[DFT-r2SCAN] Y2CoIrB2N2 (P-4m2): field gradient Vzz (Ir) = 27.3 ×10²¹ V/m², field gradient's asymmetry (Ir) = 0.00, quadrupole coupling size (Ir) = 538 MHz, highest NQR line (Ir) = 269 MHz, field gradient Vzz (B) = -0.83 ×10²¹ V/m²
[r²SCAN+rVV10] orthorhombic Zn2SnO4(001) [spinel (100)] on tetragonal GeO2(110): work of separation = 1.24 J/m², interface dipole = -1.93 eV
[r²SCAN + SOC] Ag1 Pd14 V1 (P4/mmm): orbital moments (spins along a, V) = 0.022 μB
[DFT-r2SCAN] K3 O8 P2 Tb1 (P21/m), at a temperature of 300 K: four phonon percent of heat carrying phonons scattering = 8, tunnelling percent of conductivity = 21
[r²SCAN + SOC] V2Ru5Ir (Amm2): orbital moments (spins along c, Ir) = 0.009 μB, orbital moments (spins along a, Ir) = 0.013 μB
[r²SCAN+rVV10] bilayer with GeBi2Te4 on top of MoSeTe: interface dipole = 0.089 eV
[DFT-r2SCAN] Au1 I4 Na1 O12 (P21/c): quadrupole coupling size (Au) = 89.1 MHz, highest NQR line (Au) = 44.6 MHz
[r²SCAN+rVV10] silicon ditelluride (SiTe2) (I-42d): rms displacement along one axis at 0 K (Si) = 0.052 Å, rms displacement along one axis at 0 K (Te) = 0.044 Å
[r²SCAN shifted to the HSE06 gap] Ge1 H1 Na1 (P21/m): direct absorption at 589 nm = 13 per μm
[r²SCAN+rVV10 shifted to the HSE06 gap] C26H20N2S6 (P-1): refractive index at 589 nm = 1.89
[DFT-r2SCAN] Mn1 O6 Pt1 Sr1 (P312): Neel temperature = 239 K, magnon bandwidth = 190 meV
[DFT-r2SCAN] La2Pt3AuAs4 (P-4m2): quadrupole coupling size (Au) = 66.3 MHz, highest NQR line (Au) = 33.1 MHz
[DFT-r2SCAN] Al1 Ca4 (Ibam): electrons outside the atoms per formula unit = 0.25
[r²SCAN + SOC] Cr1 Rh2 (Cmcm): orbital moments (spins along [1 0.11 0], Cr) = 0.019 μB, orbital moments (spins along [3 −1 0], Cr) = 0.009 μB
[DFT-r2SCAN] Bi1 F5 Hg1 (C2/c): field gradient's asymmetry (Bi) = 0.43, field gradient Vzz (Hg) = 31.8 ×10²¹ V/m², field gradient's asymmetry (Hg) = 0.36
[DFT-r2SCAN] Ba4Au2In (Cmmm): field gradient Vzz (Au) = 3.71 ×10²¹ V/m², field gradient's asymmetry (Au) = 0.75, quadrupole coupling size (Au) = 49.0 MHz, highest NQR line (Au) = 26.7 MHz
[DFT-r2SCAN] Li3 Mn1 O6 Pb1 (P1): electron mass (at 2° from [1−10]) = 4.1 m_e, electron mass (at 21° from the normal to the ab plane) = 45 m_e
[DFT-r2SCAN] Au1 Nb2 Ni9 (P4/mmm): quadrupole coupling size (Au) = 20.3 MHz, highest NQR line (Au) = 10.1 MHz
[r²SCAN with HSE06 band edges] 4H-aluminum nitride, Al-on-N antisite defect (AlN), 2a position with (x, y, z) = (0, 0, 0.31) (remark: further charges may be stable): transition level above valence band (+4/+3) = 1.82 eV, transition level below conduction band (+4/+3) = 3.48 eV, transition level below conduction band (+2/+1) = 2.04 eV
[DFT-r2SCAN] Au1 Cu1 Ga2 (Imm2): quadrupole coupling size (Au) = 123 MHz, highest NQR line (Au) = 64.8 MHz
[r²SCAN + SOC] Al1 B2 Fe5 Zr2 (Pbam): magnetic anisotropy constant = 0.68 MJ/m³, magnetic anisotropy energy = 0.10 meV per magnetic atom
[r²SCAN + SOC] V2CoRh (P4/mmm): magnetic anisotropy constant = 0.10 MJ/m³, magnetic anisotropy energy = 0.032 meV per magnetic atom
[r²SCAN + SOC] B1 Fe1 Nb1 (Pnma): orbital moments (spins along b, Nb) = -0.014 μB, orbital moments (spins along c, Nb) = -0.008 μB
[r²SCAN shifted to the HSE06 gap] Ir1 O6 Pt1 Rb1 (P312): direct absorption at 589 nm = 64 per μm